DFT results

Within HSE06@PBE, Al5GaN6(10-10) in P31m (t_film = 14.1 Å) is found to have an electron affinity (EA) of 2.61 eV.

A sheet of MgCdHg2Br8 was studied in HSE06@PBE, where its electron affinity (EA) equals 4.61 eV.

Within DFT (LDA), Ga3PAs2(0 1 0) in Imm2 (t_film = 12.0 Å) is found to have an electron affinity (EA) of 4.11 eV.

The (10-10) surface of MgTe (magnesium telluride) in P63mc (t_film = 11.8 Å) was studied in PBE+D3, where its electron affinity (EA) equals 3.84 eV.

Within PBEsol+D3, a (11-20)-oriented film of B2NP (thickness t ≈ 7 Å (ordered-cell indices), Sb substitution at the outermost P sites) is found to have an electron affinity (EA) of 4.04 eV.

Within PBEsol+D3(BJ), the (11-20) surface of Sr2F3Cl in R3m (4.2 Å film) is found to have an electron affinity (EA) of 0.67 eV.

Within LDA+U, the (1 0 0) surface of ZrTiO4 (zirconium titanate) in Pmma (t_film = 3.9 Å) is found to have an electron affinity (EA) of 3.93 eV.

Al2CTe(11-20) in R3m (t_film = 3.6 Å) was studied in WC, where its electron affinity (EA) equals 3.50 eV.

Experimentally, HfO2 (phase not stated) has an electron affinity of 2.5 eV. Within DFT-PBE, m-hafnium dioxide(0 0 1) (t_film = 7.9 Å) is found to have an electron affinity (EA) of 2.85 eV.

Within HSE06@PBE, a 2D sheet of Bi5SbTe9 in Cm (2L) is found to have an electron affinity (EA) of 4.21 eV.

A 2D sheet of As4S3Se3 was studied in DFT-HSE06 (remark: doubtful), where its electron affinity (EA) equals 4.12 eV.

GaInP2(11-20) in P3m1 (t_film = 8.1 Å) was studied in HSE06@PBE, where its electron affinity (EA) equals 3.50 eV.

The (11-20) surface of SnGeSeTe in R3m (6.3 Å film) was studied in DFT-PBEsol, where its electron affinity (EA) equals 4.22 eV.

Within DFT-PBEsol, a 2D sheet of Ge4I5Br3 (remark: doubtful) is found to have an electron affinity (EA) of 3.90 eV.

A sheet of Sn3PtSe8 in C2/m (1 layer) was studied in HSE06@PBE, where its electron affinity (EA) equals 4.78 eV.

Within PBE+D3, a sheet of monoclinic GaTe in C2/m (1 layer) is found to have an electron affinity (EA) of 3.50 eV.

Within vdW-DF-cx, the (0 1 0) surface of HfTiO4 (hafnium titanate) in P21212 (t_film = 7.6 Å) is found to have an electron affinity (EA) of 3.73 eV.

MgCdSSe(11-20) in R3m (t_film = 6.2 Å) was studied in DFT (LDA), where its electron affinity (EA) equals 3.93 eV.

A sheet of CdCl2 in R-3m (2 layers) was studied in PBE+D3, where its electron affinity (EA) equals 4.28 eV.

Within PBE+D3(BJ), a 2D sheet of Sb8Se5STe6 in P1 (1L) (remark: doubtful) is found to have an electron affinity (EA) of 4.70 eV.

A sheet of pyrochroite H2MnO2 in P-3m1 (2 layers) was studied in LDA+U (remark: not the ground state), where its electron affinity (EA) equals 1.24 eV.

The (11-20) surface of GaAlP2 in R3m (3.9 Å film) was studied in LAK, where its electron affinity (EA) equals 3.60 eV.

Within PBEsol+D3(BJ), MgHg2SeTe2(1 0 0) in I-4m2 (t_film = 9.2 Å) is found to have an electron affinity (EA) of 4.53 eV.

Within DFT-PBE, AlInCu2O4(11-20) in R-3m (t_film = 6.1 Å) is found to have an electron affinity (EA) of 4.26 eV.